Simulation summary

When a neutral vacant titanium site in anatase TiO₂ (I4₁/amd, No. 141) (30-atom supercell, O-rich conditions) is calculated with r2SCAN, the formation enthalpy is 6.53 eV. We ran MACE-MPA-0 (machine-learned potential) on a neutral vacant selenium site (site 4 of 5) in Zn₈S₃Se₅ (R3m, No. 160) (pure-element reservoirs, 48-atom supercell) and found that its formation enthalpy is 3.50 eV. We ran PBEsol on a neutral vacant iron site in La₂FeAlO₆ (I4/m, No. 87) (pure-element reservoirs, 40-atom supercell) (remark: not the ground state; doubtful) and found that its formation enthalpy is 2.44 eV. We ran r2SCAN+SOC on a neutral carbon interstitial defect in Sc₂ZrGa₉ (P4/mmm, No. 123) (pure-element reservoirs, 48-atom supercell) (remark: doubtful: it includes the strain energy of another functional's geometry) and found that its formation enthalpy is 1.90 eV. When a neutral hydrogen interstitial defect in Sr₄BiBr₅ (C2/m, No. 12) (pure-element reservoirs, 30-atom supercell) is calculated with HSE06 (remark: doubtful: it includes the strain energy of another functional's geometry), the formation enthalpy is 1.24 eV. We ran r2SCAN on a neutral vacant tin site (3-fold site) in Sn₂OF₂ (C2/m, No. 12) (pure-element reservoirs, 30-atom supercell) (remark: doubtful: it includes the strain energy of another functional's geometry) and found that its formation enthalpy is 2.85 eV. We ran SevenNet-l3i5 (machine-learned potential) on a neutral vacant molybdenum site (site 1 of 2) in a sheet of TaMo₂S₆ (pure-element reservoirs, 27-atom supercell) and found that its formation enthalpy is 4.57 eV. When a neutral O vacancy in AgCuO2 (P63/mmc) (32-atom cell, from the pure elements) is calculated with r2SCAN+rVV10 (remark: doubtful: it includes the strain energy of another functional's geometry), the formation enthalpy is 1.96 eV. When a neutral V vacancy (site 1 of 3) in V5Cr (Cmmm) (24-atom cell, Cr-rich) is calculated with r2SCAN, the formation enthalpy is 3.66 eV. When a neutral Ge vacancy in PbGe2Br6 (R-3m) (36-atom cell, from the pure elements) is calculated with HSE06 (remark: doubtful: it includes the strain energy of another functional's geometry), the formation enthalpy is 2.41 eV. When neutral nitrogen on the carbon site in MnC₂N₂S₂ (P-1, No. 2) (pure-element reservoirs, 28-atom supercell) is calculated with MACE-MPA-0 (machine-learned potential) (remark: doubtful: it includes the strain energy of another functional's geometry), the formation enthalpy is 0.35 eV. When a neutral Co-on-As antisite (site 1 of 3) in Ca2CoNi3As4 (P-4m2) (30-atom cell, from the pure elements) is calculated with r2SCAN (remark: doubtful: it includes the strain energy of another functional's geometry), the formation enthalpy is 0.87 eV.